Computed values

- amorphous Si3N4 with 4.3 NH2 and 4.3 NH per nm², carrying the product of RuCpEt(CO)2 → RuC9H10O2* (with new covalent bonds), reaction Ru(C5H5)Et(CO)2* + H2 → RuH(C5H5)(CO)2* + C2H6, supercell area of 1.16 nm²: optB88-vdW//r2SCAN+rVV10 (remark: not checked against measurements; a higher saddle may lie on the way; an approximate top, which may be no true saddle; its edge-sharing tetrahedra may be unusually reactive; one patch of a glass that a learned potential made; the reference surface relaxed to a lower form; the slab has a lower form) transition-state energy (relative to the separated reactants) 1.72 eV
- amorphous Al2O3 with 7.2 OH per nm², reaction O-H* + InMe3 → O-InMe2* + CH4 (InMe3 = trimethylindium) at a full inhibitor layer of (dimethylamino)trimethylsilane (bound by SiMe3(NMe2) + H* → SiC3H9* + C2H7N; 2.7 per nm²), less one molecule per cell,, 1.11 nm² cell: rev-vdW-DF2//r2SCAN+rVV10 (remark: not checked against measurements; one patch of a glass that a learned potential made; the slab has a lower form) transition-state energy (relative to the separated reactants) -0.29 eV, activation barrier (from the adsorbed state) 0.79 eV, shift of the transition-state energy by the inhibitor (inhibited less uninhibited surface, each at its best site) 0.40 eV, reaction energy (from the separated reactants to the adsorbed products) -2.14 eV, reaction energy (from the separated reactants to the separated products) -1.85 eV